First-principles data

Q: What does DD-r²SCAN give for a monovacancy in cubic diamond (carbon) (μ$_{tot}$(q = +2) = 0 μB, μ$_{tot}$(q = +1) = 1 μB) (remark: such values missed their lab check)?
A: The emission width at 0 K (electron capture at charge +2) is 0.26 eV.

Q: What does r2SCAN give for Ru on Ga's site in zinc-blende GaP (space group F-43m) (net spin 0 μB at charge +1 and 1 μB at charge 0) (remark: such values missed their lab check)?
A: The emission width at 0 K (electron capture at charge +1) is 0.15 eV and the emission width at 0 K (hole capture at charge 0) is 0.14 eV.

Task: estimate the r2SCAN result for Nb on Ga's site in wurtzite GaN (space group P63mc) (net spin 0 μB at charge +2 and 1 μB at charge +1) (remark: such values missed their lab check).
Answer: emission width at 0 K (hole capture at charge +1) 0.43 eV

Task: estimate the HSE06 result for a molybdenum dopant on a hafnium site in monoclinic hafnium oxide (space group P2$_1$/c) (μ$_{tot}$(q = +2) = 0 μB, μ$_{tot}$(q = +1) = 1 μB) (remark: the host also self-traps holes; such values missed their lab check).
Answer: emission width at 0 K (hole capture at charge +1) 0.50 eV

Task: estimate the DD-r²SCAN result for nitrogen in an interstitial position in Si (silicon) (M$_{tot}$ = 1 μ_B at q = 0, M$_{tot}$ = 0 μ_B at q = -1, metastable state at q = 0) (remark: such values missed their lab check).
Answer: emission width at 0 K (electron capture at charge 0) 0.11 eV and emission width at 0 K (hole capture at charge -1) 0.08 eV

Q: What does DD-r²SCAN give for iridium in an interstitial position in 4H-silicon carbide (μ$_{tot}$(q = 0) = 1 μB, μ$_{tot}$(q = -1) = 0 μB) (remark: such values missed their lab check)?
A: The emission width at 0 K (electron capture at charge 0) is 0.34 eV and the emission width at 0 K (hole capture at charge -1) is 0.32 eV.

Task: estimate the DD-r²SCAN result for Ga on Si's site in alpha-quartz SiO2 (space group P3221) (net spin 2 μB at charge +1 and 1 μB at charge 0, in a metastable form at charge 0) (remark: such values missed their lab check).
Answer: emission width at 0 K (electron capture at charge +1) 0.74 eV

Q: What does HISS give for a vacancy of P in zinc-blende InP (space group F-43m) (net spin 0 μB at charge +1 and 1 μB at charge 0) (remark: one charge is never the lowest (negative U); such values missed their lab check)?
A: The emission width at 0 K (hole capture at charge 0) is 0.14 eV.

Q: What does HSE06 give for a titanium dopant on a silicon site in beta-silicon nitride (space group P6$_3$/m) (μ$_{tot}$(q = 0) = 0 μB, μ$_{tot}$(q = -1) = 1 μB) (remark: such values missed their lab check)?
A: The emission width at 0 K (electron capture at charge 0) is 0.59 eV and the emission width at 0 K (hole capture at charge -1) is 0.59 eV.

Q: What does HISS give for a vacant oxygen site in monoclinic zirconia (space group P2$_1$/c) (O site, CN = 4 (Zr), d$_{avg}$ = 2.21 Å, M = 1 μB (q = +1), 0 μB (q = 0), metastable at q = +1) (remark: the host also self-traps holes; such values missed their lab check)?
A: The emission width at 0 K (hole capture at charge 0) is 0.52 eV.

Q: What does r2SCAN give for C on N's site in wurtzite AlN (space group P63mc) (net spin 1 μB at charge +4 and 0 μB at charge +3) (remark: it has rearranged away from the named sites; one charge is never the lowest (negative U); the spin is unsure; a lower electronic state was found; an unsure charge correction; one charge would lose its carrier to a band; such values missed their lab check)?
A: The emission width at 0 K (electron capture at charge +4) is 0.55 eV.

Q: What does r2SCAN give for a rhodium dopant on an aluminum site in α-alumina (μ$_{tot}$(q = -1) = 1 μB, μ$_{tot}$(q = -2) = 2 μB) (remark: such values missed their lab check)?
A: The emission width at 0 K (hole capture at charge -2) is 0.70 eV.

Task: estimate the HSE06 result for Mn on Hf's site in HfZrO4 (space group Pc) (net spin 4 μB at charge -1 and 5 μB at charge -2) (remark: such values missed their lab check).
Answer: emission width at 0 K (electron capture at charge -1) 0.63 eV

Task: estimate the DD-r²SCAN result for a vacant silicon site in sinoite (disilicon dinitride oxide) (μ$_{tot}$(q = +1) = 1 μB, μ$_{tot}$(q = 0) = 0 μB) (remark: such values missed their lab check).
Answer: emission width at 0 K (electron capture at charge +1) 0.67 eV and emission width at 0 K (hole capture at charge 0) 0.62 eV

Task: estimate the HISS result for a vacant oxygen site in β-gallium oxide (space group C2/m) (O site, CN = 4 (Ga), d$_{avg}$ = 2.01 Å, M = 0 μB (q = +2), 1 μB (q = +1), metastable at q = +1) (remark: one charge is never the lowest (negative U); the host also self-traps holes; such values missed their lab check).
Answer: emission width at 0 K (hole capture at charge +1) 0.56 eV

Task: estimate the HSE06 result for a selenium dopant on a silicon site in zinc-blende GeSi (space group F-43m) (ordered compound, not a random alloy, M$_{tot}$(q = +2) = 0 μB, M$_{tot}$(q = +1) = 1 μB) (remark: such values missed their lab check).
Answer: emission width at 0 K (electron capture at charge +2) 0.07 eV and emission width at 0 K (hole capture at charge +1) 0.07 eV

Q: What does HSE06 give for a phosphorus dopant on an oxygen site in MgO (magnesium oxide) (μ$_{tot}$(q = 0) = 1 μB, μ$_{tot}$(q = -1) = 0 μB) (remark: such values missed their lab check)?
A: The emission width at 0 K (electron capture at charge 0) is 0.65 eV.

Q: What does DD-r²SCAN give for a niobium dopant on a gallium site in CuAu-type As$_2$GaIn (μ$_{tot}$(q = +1) = 1 μB, μ$_{tot}$(q = 0) = 2 μB) (remark: such values missed their lab check)?
A: The emission width at 0 K (hole capture at charge 0) is 0.12 eV.